First-principles data

Within r2SCAN+rVV10, V adatom on free-standing O-doped 1H-MoSe₂ monolayer (one upper-face Se replaced by O) (saddle-point geometry for through-sheet diffusion) is found to have a shortest V-Se distance of 2.31 Å and a deformation energy of the sheet of 4.97 eV.